{"formula": "BN", "sg": "F-43m", "case": "substitutional vanadium impurity at the B site, charge -1, spin 3/2, about C3v symmetry, nucleus: B with 4 N at 1.50 to 1.58 Å, 2.64 Å from the atom with the most spin, mean of 3 alike", "xc": "r²SCAN on HSE06 geometries", "remark": "in a test radical the isotropic part was over 25% off the all-electron value", "a_iso(¹¹B) [MHz]": 4.67, "axial part b of the boron-11 hyperfine tensor (where A∥ = a + 2b) [MHz]": 1.03}
{"formula": "A-La2O3", "case": "substitutional Ti impurity at the La site (Ti(La)), 0 charge state, S = 1/2, symmetry close to Cs", "xc": "DD-PBE0 on HSE06 geometries", "sum of La atomic spin populations [electrons]": 0.01, "sum of O atomic spin populations [electrons]": 0.09, "sum of Ti atomic spin populations [electrons]": 0.90}
{"formula": "HfZrO4", "sg": "Pc", "case": "F–N complex (F(O)–N(O)), polar orthorhombic phase, Hf and Zr in alternate (001) planes, charge +1, spin 1/2, on the O site with 1 Hf and 2 Zr at a mean 2.11 Å and the O site with 2 Hf and 1 Zr at a mean 2.11 Å, about C1 symmetry, nucleus: Hf with 1 N at 2.11 Å and 6 O at 2.12 to 2.23 Å, 2.11 Å from the atom with the most spin", "xc": "r²SCAN on HSE06 geometries", "remark": "this charge is never the stable one; the isotropic part lacks core polarization", "A_iso(¹⁷⁷Hf) [MHz]": -28.6, "dipolar ¹⁷⁷Hf hyperfine coupling constant T (A∥ = a_iso + 2T) [MHz]": 0.62}
{"formula": "4H-SiC", "sg": "P63mc", "case": "Be–S complex (Be(Si)–S(C)), 4H polytype, charge +1, spin 1/2, on the hexagonal site of Si and the quasi-cubic site of C, about C1 symmetry, nucleus: Si with 4 C at 1.87 to 1.90 Å, 1.87 Å from the atom with the most spin", "xc": "HSE06 hybrid DFT", "remark": "the isotropic part lacks core polarization", "²⁹Si principal hyperfine coupling constant (smallest in magnitude) [MHz]": 23.6, "intermediate-magnitude principal value of the ²⁹Si hyperfine tensor [MHz]": 27.7, "²⁹Si principal hyperfine coupling constant of largest magnitude [MHz]": 29.6}
{"formula": "HfF3-NHHf(OH)3 in an aqueous medium", "case": "initial state, bond at the dash not yet attacked", "xc": "ωB97M-V/SMD//B3LYP-D4", "Wiberg index of the scissile Hf–N bond to the leaving group": 1.01, "intrinsic atomic orbital partial charge on the central hafnium atom [e]": 1.99, "IAO atomic charge on the departing N atom [e]": -1.08, "orbital energy of the HOMO [eV]": -9.815, "lowest unoccupied molecular orbital (LUMO) energy (state may be diffuse) [eV]": 0.480}
{"formula": "amorphous InGaZnO_x (In/Ga/Zn molar ratio 4/1/1)", "case": "In atom (bonded to 6 O; 3.97 Å from the defect) at interstitial H (charge +1; as a hydroxyl; nearest metals Zn at 2.5 Å, In at 2.6 Å, In at 2.6 Å, In at 3.3 Å and Zn at 3.4 Å)", "xc": "r2SCAN meta-GGA", "remark": "not checked against measurements; a learned potential made the glass; without the cell's charged background, about 0.2 eV higher per unit of positive charge; with the core hole its sign may differ", "initial-state ΔBE(In 1s) vs. the In mean in the defect-free film [eV]": 0.37, "initial-state indium 1s core-electron binding energy minus that of the same atom without the defect [eV]": 0.05}
{"formula": "beta-Si3N4", "case": "Mg–H complex (Mg(Si)–H(i)), total magnetization (μB): 1 for q = 0, 0 for q = -1, metastable minimum for q = -1", "xc": "DD-r²SCAN + one-dimensional multiphonon theory with HSE06 coupling", "remark": "from an extrapolated curve; near or past the s-wave limit, so it only shows fast capture; such values missed their lab check badly, and real capture can be far faster", "hole-capture cross section of the -1 charge state at 300 K, direct multiphonon process [cm²]": 2.5e-14}
{"formula": "cubic BP", "case": "substitutional Ir impurity at the B site (Ir(B))", "xc": "r²SCAN with HSE06 band edges", "max. stable charge state q [e]": 2}
{"formula": "bare Co(0001) substrate", "case": "ordered monolayer of the carboxylic acid C13H23F3O2 (R-COOH → RCOO* + ½ H2, R = 12,12,12-trifluorododecyl), surface density 3.81 molecules per nm², 1 in each cell", "xc": "rev-vdW-DF2", "remark": "not checked against measurements", "monolayer formation energy per molecule from the uncoated substrate and the vapor (negative values favorable) [eV]": -1.93, "ΔE_rxn per unit area (vs uncoated surface + gas, negative if exothermic) [eV/nm²]": -7.4, "φ (uncoated substrate) [eV]": 5.22}
{"formula": "CO adsorbed on a MnP-type RhSi(011) slab (axes b < a < c), Si-terminated and precovered with 6.3 Cl per nm²", "case": "periodic surface cell of 1.58 square nanometres", "xc": "r²SCAN+rVV10//rev-vdW-DF2", "remark": "the same calculation in rev-vdW-DF2 missed its lab check on clean surfaces", "binding energy to the surface (negative if bound) [eV]": -1.64, "adsorption energy relative to that on the clean surface (positive = destabilized) [eV]": -0.32}
{"formula": "amorphous Al2O3 film on amorphous InGaZn4O7", "case": "O atom (bonded to 3 Al at 1.92 to 2.09 Å and 1 In at 2.04 Å; bonded to the added In; 1.9 Å into the amorphous Al2O3 from the interface) at In on Al's site (charge 0; 2.1 Å into the amorphous Al2O3 from the interface) in a stack", "xc": "PBEsol ΔSCF on HSE06 geometries", "remark": "atoms' shifts narrowly missed their lab check; one small model of the interface", "O 1s core-electron binding energy shift (ΔCEBE), zeroed at the interior average of the amorphous Al2O3 film without the defect [eV]": -0.50, "O 1s binding energy shift due to initial-state effects, relative to the line averaged over the interior of the amorphous Al2O3 before the defect is introduced [eV]": 0.04, "final-state contribution to the O 1s core-level shift relative to the mean line inside defect-free amorphous Al2O3 [eV]": -0.54}
{"formula": "aminated monoclinic-phase HfO2(001) surface with 3.8 nm⁻² bridging NH2 plus 3.8 nm⁻² bridging OH", "case": "band of the Hf-N stretch of NH2 bonded to two Hf (one mode per cell) at the reacting site after the step N-H* + MoO2Cl2 → N-MoO2Cl* + HCl, slab model with a cell area of 1.1 nm²", "xc": "r²SCAN+rVV10", "remark": "not checked against measurements; the product may have lower forms; less sure, as it couples to atoms that were held", "surface-normal component of the infrared intensity per cell [km/mol]": 0.7}
{"formula": "one Hf atom on free-standing monolayer 1H-MoSe2 with two neighbouring empty Se columns", "xc": "RPBE on r²SCAN+rVV10 geometries", "remark": "not checked against measurements; leaving the opening costs more; at its deepest site the atom has taken the place of one Mo, which it pushed off", "penetration barrier through the sheet from the most stable site [eV]": 1.17}
{"formula": "amorphous ternary oxide containing indium and gallium in a mole ratio of 2 to 1", "case": "O atom (neighbours Ga at 1.86 Å (which has 4 O), Ga at 1.92 Å (4 O), Ga at 1.95 Å (5 O)), quenched structure 1, no defects, broadening of 1 eV, energy axis shifted so the ZnO peak matches experiment", "xc": "LAK with a full core hole on r²SCAN geometries", "remark": "such values missed their lab check; a learned potential made the glass", "oxygen K-edge XAS onset (0.25 Mb cross-section threshold) [eV]": 532.91, "centre of gravity of the oxygen K-edge X-ray absorption spectrum over 528–548 eV [eV]": 538.60, "energy position E_max of the only O K-edge XAS maximum [eV]": 535.3}
{"formula": "Fe at the Cu(111)/Ru(0001) coincidence interface", "case": "on the most compressed Cu site, 1 solute/0.72 nm², 13:12 surface cells, twisted by 16.1°, Ru strained by -2.7% and -2.7% in plane", "xc": "r2SCAN meta-GGA", "remark": "not checked against measurements; an idealized interface, with no sites tried inside the Ru", "E_seg relative to a substitutional site in bulk Cu (negative if bound) [eV]": -0.05}
{"formula": "amorphous ternary oxide containing gallium and zinc in a mole ratio of 2 to 1", "case": "O atom (bonded to 2 Ga and 1 Zn; 2.62 Å from the defect) at interstitial H (charge -1; as H on metal; nearest metals Zn at 1.7 Å, Ga at 1.7 Å, Ga at 3.2 Å, Ga at 3.3 Å and Ga at 3.4 Å)", "xc": "LAK on r²SCAN geometries", "remark": "such values missed their lab check; a learned potential made the glass; usually not the lowest form at this charge; includes a lasting rearrangement of the glass", "C_Q(¹⁷O) [MHz]": 5.33}